Computed values

With PBEsol on rescaled r2SCAN geometries, we obtain for (100) cleavage with H occupying interstitial sites on the fracture plane in Ga2O3 in #12 (β-Ga2O3-type structure, b < c < a, β = 104°, 11.29 H/nm² (2 per primitive surface cell), charge-neutral cell, cleaved between atomic planes 1.83 Å apart, O-terminated on both faces) (remark: not checked against measurements; the guests' form in the crystal is probably only metastable) a rigid ΔW_sep per H atom (doped minus pure crystal) of -0.32 eV, a σ_max of the rigid traction–separation curve (estimated at the r²SCAN peak position) of 9.63 GPa and a relative change in peak traction compared with the pure crystal, estimated at the r2SCAN peak opening of -37.6 %.

Calculations on (100) cleavage with H occupying interstitial sites on the fracture plane in Mo in #229 (Γ_H = 5.03 nm⁻² (1 per 2 primitive 2D cells), cell charge q = 0, cleaved between atomic planes spaced by 1.58 Å) with PBEsol on rescaled r2SCAN geometries (remark: not checked against measurements; may be of another magnetic state) yield a rigid ΔW_sep per H atom (doped minus pure crystal) of -1.46 eV, a σ_max of the rigid traction–separation curve (estimated at the r²SCAN peak position) of 36.9 GPa and a relative change in peak traction compared with the pure crystal, estimated at the r2SCAN peak opening of -12.6 %.